DFT results

Calculations on YScRhIr (F-43m) with r2SCAN (remark: metallic, and in good metals electrons carry most of the heat) yield a bulk over shear modulus of 3.15, a longitudinal sound speed of 4.59 km/s, a transverse sound speed of 2.17 km/s, a mean sound speed of 2.44 km/s, a Debye temperature of 276 K and a minimum lattice thermal conductivity of 0.72 W/(m K).

Calculations on Y4Ga5Si2 (P2/m) with r2SCAN (remark: metallic, and in good metals electrons carry most of the heat) yield a bulk over shear modulus of 1.85, a longitudinal sound speed of 5.03 km/s, a transverse sound speed of 2.82 km/s, a mean sound speed of 3.14 km/s, a Debye temperature of 338 K and a minimum lattice thermal conductivity of 0.78 W/(m K).

Calculations on Ca3LaRhO6 (R-3c) with r2SCAN yield a bulk over shear modulus of 3.02, a longitudinal sound speed of 5.75 km/s, a transverse sound speed of 2.76 km/s, a mean sound speed of 3.10 km/s, a Debye temperature of 390 K and a minimum lattice thermal conductivity of 1.1 W/(m K).

With r2SCAN, we obtain for Sr3LaPd4 (P4/mmm) (remark: metallic, and in good metals electrons carry most of the heat) a bulk over shear modulus of 2.38, a longitudinal sound speed of 3.36 km/s, a transverse sound speed of 1.75 km/s, a mean sound speed of 1.95 km/s, a Debye temperature of 198 K and a minimum lattice thermal conductivity of 0.44 W/(m K).

Calculations on Ti2S3 (C2/m) with r2SCAN yield a bulk over shear modulus of 1.38, a longitudinal sound speed of 6.78 km/s, a transverse sound speed of 4.11 km/s, a mean sound speed of 4.54 km/s, a Debye temperature of 521 K and a minimum lattice thermal conductivity of 1.2 W/(m K).

With r2SCAN, we obtain for Ga3O3N (P-6) a bulk over shear modulus of 3.26, a longitudinal sound speed of 6.50 km/s, a transverse sound speed of 3.03 km/s, a mean sound speed of 3.41 km/s, a Debye temperature of 433 K and a minimum lattice thermal conductivity of 1.3 W/(m K).

With r2SCAN, we obtain for La2Co2AlC (Immm) (remark: metallic, and in good metals electrons carry most of the heat) a bulk over shear modulus of 2.82, a longitudinal sound speed of 4.52 km/s, a transverse sound speed of 2.22 km/s, a mean sound speed of 2.49 km/s, a Debye temperature of 277 K and a minimum lattice thermal conductivity of 0.70 W/(m K).

With r2SCAN+rVV10, we obtain for K2MgZn2Se4 (C2/m) a bulk over shear modulus of 1.74, a longitudinal sound speed of 3.82 km/s, a transverse sound speed of 2.18 km/s, a mean sound speed of 2.42 km/s, a Debye temperature of 248 K and a minimum lattice thermal conductivity of 0.54 W/(m K).

With r2SCAN, we obtain for Ba2O(SO4) (C2/m) a bulk over shear modulus of 2.54, a longitudinal sound speed of 3.46 km/s, a transverse sound speed of 1.76 km/s, a mean sound speed of 1.97 km/s, a Debye temperature of 225 K and a minimum lattice thermal conductivity of 0.57 W/(m K).

With r2SCAN, we obtain for SrRu2O6 (P-31m) a bulk over shear modulus of 2.42, a longitudinal sound speed of 5.59 km/s, a transverse sound speed of 2.88 km/s, a mean sound speed of 3.23 km/s, a Debye temperature of 401 K and a minimum lattice thermal conductivity of 1.1 W/(m K).

Calculations on Ba2ZnSbTe5 (Cmc21) with r2SCAN+rVV10 (remark: metallic, and in good metals electrons carry most of the heat) yield a bulk over shear modulus of 2.31, a longitudinal sound speed of 2.96 km/s, a transverse sound speed of 1.55 km/s, a mean sound speed of 1.74 km/s, a Debye temperature of 158 K and a minimum lattice thermal conductivity of 0.32 W/(m K).

Calculations on CsAuPSe2S (C2/m) with r2SCAN+rVV10 yield a bulk over shear modulus of 1.98, a longitudinal sound speed of 2.40 km/s, a transverse sound speed of 1.32 km/s, a mean sound speed of 1.47 km/s, a Debye temperature of 143 K and a minimum lattice thermal conductivity of 0.30 W/(m K).

Calculations on Ba3Dy4O9 (R32) with r2SCAN yield a bulk over shear modulus of 2.20, a longitudinal sound speed of 4.97 km/s, a transverse sound speed of 2.64 km/s, a mean sound speed of 2.95 km/s, a Debye temperature of 342 K and a minimum lattice thermal conductivity of 0.86 W/(m K).

Calculations on ScMg5Ag6 (Immm) with r2SCAN (remark: metallic, and in good metals electrons carry most of the heat) yield a bulk over shear modulus of 2.32, a longitudinal sound speed of 4.31 km/s, a transverse sound speed of 2.25 km/s, a mean sound speed of 2.52 km/s, a Debye temperature of 284 K and a minimum lattice thermal conductivity of 0.70 W/(m K).

Calculations on MgZrRh2 (Fm-3m) with r2SCAN (remark: metallic, and in good metals electrons carry most of the heat) yield a bulk over shear modulus of 2.31, a longitudinal sound speed of 5.58 km/s, a transverse sound speed of 2.92 km/s, a mean sound speed of 3.27 km/s, a Debye temperature of 385 K and a minimum lattice thermal conductivity of 1.0 W/(m K).

Calculations on La4GaSe3 (Pm-3m) with r2SCAN+rVV10 (remark: metallic, and in good metals electrons carry most of the heat) yield a bulk over shear modulus of 1.74, a longitudinal sound speed of 4.41 km/s, a transverse sound speed of 2.51 km/s, a mean sound speed of 2.79 km/s, a Debye temperature of 272 K and a minimum lattice thermal conductivity of 0.56 W/(m K).

With r2SCAN, we obtain for RhIr3Ge4 (Pm) (remark: metallic, and in good metals electrons carry most of the heat) a bulk over shear modulus of 2.68, a longitudinal sound speed of 4.55 km/s, a transverse sound speed of 2.27 km/s, a mean sound speed of 2.55 km/s, a Debye temperature of 304 K and a minimum lattice thermal conductivity of 0.81 W/(m K).

Calculations on Sr3Pd7Cu2 (R-3m) with r2SCAN (remark: metallic, and in good metals electrons carry most of the heat) yield a bulk over shear modulus of 2.64, a longitudinal sound speed of 4.25 km/s, a transverse sound speed of 2.13 km/s, a mean sound speed of 2.39 km/s, a Debye temperature of 267 K and a minimum lattice thermal conductivity of 0.67 W/(m K).

With r2SCAN, we obtain for Ca2PdAl3 (P63/mmc) (remark: metallic, and in good metals electrons carry most of the heat) a bulk over shear modulus of 1.41, a longitudinal sound speed of 6.22 km/s, a transverse sound speed of 3.76 km/s, a mean sound speed of 4.15 km/s, a Debye temperature of 455 K and a minimum lattice thermal conductivity of 1.0 W/(m K).

With r2SCAN, we obtain for PtP2O7 (P21/c) a bulk over shear modulus of 1.85, a longitudinal sound speed of 5.54 km/s, a transverse sound speed of 3.10 km/s, a mean sound speed of 3.45 km/s, a Debye temperature of 447 K and a minimum lattice thermal conductivity of 1.2 W/(m K).

With r2SCAN+rVV10, we obtain for C4H11NO2 (P21/c) a bulk over shear modulus of 2.46, a longitudinal sound speed of 4.18 km/s, a transverse sound speed of 2.15 km/s, a mean sound speed of 2.41 km/s, a Debye temperature of 368 K and a minimum lattice thermal conductivity of 1.2 W/(m K).

With r2SCAN, we obtain for VIrSn (F-43m) a bulk over shear modulus of 3.15, a longitudinal sound speed of 4.86 km/s, a transverse sound speed of 2.30 km/s, a mean sound speed of 2.58 km/s, a Debye temperature of 291 K and a minimum lattice thermal conductivity of 0.75 W/(m K).

With r2SCAN+U, we obtain for CaFeGaO4 (Cmcm) a bulk over shear modulus of 3.21, a longitudinal sound speed of 6.38 km/s, a transverse sound speed of 2.99 km/s, a mean sound speed of 3.37 km/s, a Debye temperature of 427 K and a minimum lattice thermal conductivity of 1.2 W/(m K).

Calculations on LuCoSi (Pnma) with r2SCAN (remark: metallic, and in good metals electrons carry most of the heat) yield a bulk over shear modulus of 1.58, a longitudinal sound speed of 4.93 km/s, a transverse sound speed of 2.89 km/s, a mean sound speed of 3.20 km/s, a Debye temperature of 381 K and a minimum lattice thermal conductivity of 0.95 W/(m K).